Nb2TiAu2 (space group I4/mmm) | r2SCAN | DOS near EF (about ±0.2 eV): 0.882 states/eV per atom | Drude ħω_p (rms average over x, y and z): 4.075 eV | Drude plasma frequency for light polarized in the basal plane: 4.546 eV | bare c-axis plasma frequency ωp,c: 2.916 eV | ⟨ρλ⟩ (orientational average): 11.29 10⁻¹⁶ Ω m² | in-plane ρλ product: 9.176 10⁻¹⁶ Ω m²
Pd7In (space group I4/mmm), +3% uniaxial strain along [100] | PBEsol | DOS near EF (about ±0.2 eV): 1.263 states/eV per atom | strain energy: 3.046 meV atom⁻¹ | uniaxial stress (tension positive): 2.383 GPa
LaTi2PdAu (space group I4mm) | HSE06 | DOS near EF (about ±0.2 eV): 0.666 states/eV per atom
ScRhGe (space group P-62m), on the lattice of ScCuGe | PBEsol | DOS near EF (about ±0.2 eV): 0.410 states/eV per atom
Ba3MgN (space group Pm-3m) | optB88-vdW | DOS near EF (about ±0.2 eV): 1.088 states/eV per atom
AuSn (space group I4/mmm) | WC | DOS near EF (about ±0.2 eV): 0.448 states/eV per atom
Ag7Cu (space group Fmmm) | SCAN+rVV10 | DOS near EF (about ±0.2 eV): 0.264 states/eV per atom
cubic Laves phase LaRh2 | PBEsol | DOS near EF (about ±0.2 eV): 0.501 states/eV per atom
Co2ZnGe2 (space group P-3m1), on the lattice of Co2SiGe2 | PBEsol | DOS near EF (about ±0.2 eV): 0.567 states/eV per atom
omega-phase zirconium | MS2 | DOS near EF (about ±0.2 eV): 0.935 states/eV per atom | Fermi velocity averaged over the Fermi surface: 3.301 10⁵ m/s
TaW3 (space group P4/nmm) | r2SCAN+rVV10+SOC | DOS near EF (about ±0.2 eV): 0.340 states/eV per atom
titanium nitride, -2.4% biaxial strain in the (111) plane | LDA | DOS near EF (about ±0.2 eV): 0.381 states/eV per atom | Fermi velocity averaged over the Fermi surface: 7.500 10⁵ m/s | Drude ħω_p (rms average over x, y and z): 8.153 eV | Drude plasma frequency for light polarized in the basal plane: 8.261 eV | bare c-axis plasma frequency ωp,c: 7.934 eV | ⟨ρλ⟩ (orientational average): 5.799 10⁻¹⁶ Ω m² [expt.: unstrained TiN (Fm-3m): plasma energy = 7 eV]
La2Rh4NiPtB2 (space group I4/mmm) | v2-sregTM | DOS near EF (about ±0.2 eV): 0.138 states/eV per atom
ZrTaZn (space group Imma), on the lattice of ZrTaAl | LDA | DOS near EF (about ±0.2 eV): 1.026 states/eV per atom
HfCu3S4 (space group P-43m), on the lattice of HfAg3S4 | mBEEF | DOS near EF (about ±0.2 eV): 1.050 states/eV per atom
PtPd3 (space group Cmmm) | LDA | DOS near EF (about ±0.2 eV): 1.937 states/eV per atom | Fermi velocity averaged over the Fermi surface: 2.824 10⁵ m/s
Ti2MoVN4 (space group P3m1) | PBEsol | DOS near EF (about ±0.2 eV): 0.543 states/eV per atom | spin polarization near the Fermi level: -11.94 % | polycrystalline shear modulus in the Voigt-Reuss-Hill approximation: 206.6 GPa | modulus of elasticity (Hill average): 509.4 GPa | second-order elastic constant C11: 555.4 GPa | second-order elastic constant C12: 179.0 GPa
LaYC4 (space group Cmmm) | WC | DOS near EF (about ±0.2 eV): 0.294 states/eV per atom
YSc2S3 (space group P-3m1) | r2SCAN | DOS near EF (about ±0.2 eV): 0.484 states/eV per atom | Drude ħω_p (rms average over x, y and z): 6.191 eV | Drude plasma frequency for light polarized in the basal plane: 6.082 eV | bare c-axis plasma frequency ωp,c: 6.403 eV | ⟨ρλ⟩ (orientational average): 9.951 10⁻¹⁶ Ω m² | in-plane ρλ product: 10.17 10⁻¹⁶ Ω m²
ScAu2AgGa2 (space group P-3m1), on the lattice of YAu2AgGa2 | AM05 | DOS near EF (about ±0.2 eV): 0.497 states/eV per atom
La2AgIn3 (space group Cm) | r2SCAN+SOC | DOS near EF (about ±0.2 eV): 0.667 states/eV per atom
HfV2N (space group P4/nmm), on the lattice of HfTa2N | optB88-vdW | DOS near EF (about ±0.2 eV): 1.045 states/eV per atom | spin polarization near the Fermi level: 14.85 % | maximum spin magnetic moment on a single atom: 0.994 Bohr magnetons
B2 AuMg (space group Pm-3m), +0.75% biaxial strain in the (001) plane | WC | DOS near EF (about ±0.2 eV): 0.280 states/eV per atom | Fermi velocity averaged over the Fermi surface: 13.66 10⁵ m/s | strain energy: 0.186 meV atom⁻¹ | average in-plane stress (σxx + σyy)/2 (tensile > 0): 0.442 GPa
Heusler Co2MnGa (space group Fm-3m), +1.6% uniaxial strain along [110] | HSE06 | DOS near EF (about ±0.2 eV): 0.268 states/eV per atom | spin polarization near the Fermi level: -7.42 % | maximum spin magnetic moment on a single atom: 4.010 Bohr magnetons [expt.: unstrained Co2MnGa (L21, Fm-3m): ordered moment = 3 μB (for Mn)]
vanadium disulfide (space group R-3m) | TM | DOS near EF (about ±0.2 eV): 0.417 states/eV per atom | Fermi velocity averaged over the Fermi surface: 3.154 10⁵ m/s | spin polarization near the Fermi level: 2.38 % | maximum spin magnetic moment on a single atom: 0.763 Bohr magnetons
HfZrZn (space group P63/mmc), on the lattice of HfZrAl | PBEsol | DOS near EF (about ±0.2 eV): 1.295 states/eV per atom | Drude ħω_p (rms average over x, y and z): 3.744 eV | Drude plasma frequency for light polarized in the basal plane: 3.402 eV | bare c-axis plasma frequency ωp,c: 4.347 eV | ⟨ρλ⟩ (orientational average): 11.14 10⁻¹⁶ Ω m² | in-plane ρλ product: 13.11 10⁻¹⁶ Ω m²
rock-salt GaTe (space group Fm-3m), +2.25% biaxial strain in the (001) plane | r2SCAN | DOS near EF (about ±0.2 eV): 0.432 states/eV per atom | Fermi velocity averaged over the Fermi surface: 10.27 10⁵ m/s | strain energy: 6.544 meV atom⁻¹ | average in-plane stress (σxx + σyy)/2 (tensile > 0): 1.925 GPa
TiSn2Se6 (space group C2/m) | PBEsol | DOS near EF (about ±0.2 eV): 0.273 states/eV per atom
Ti3Co2Ir3 (space group P-62m) | LDA (remark: doubtful) | DOS near EF (about ±0.2 eV): 0.939 states/eV per atom
CuO (space group P42/mmc), +4.5% biaxial strain in the (100) plane | vdW-DF3-opt2 | DOS near EF (about ±0.2 eV): 0.572 states/eV per atom | Fermi velocity averaged over the Fermi surface: 2.863 10⁵ m/s | strain energy: 36.89 meV atom⁻¹ | average in-plane stress (σxx + σyy)/2 (tensile > 0): 12.34 GPa
ThSi2-type YSi2 (space group I41/amd), +3% biaxial strain in the (110) plane, other dimensions held | PBEsol | DOS near EF (about ±0.2 eV): 0.401 states/eV per atom | strain energy: 21.38 meV atom⁻¹ | average in-plane stress (σxx + σyy)/2 (tensile > 0): 5.692 GPa
Si2Sn (space group P4/nmm) | SCAN+rVV10 | DOS near EF (about ±0.2 eV): 0.290 states/eV per atom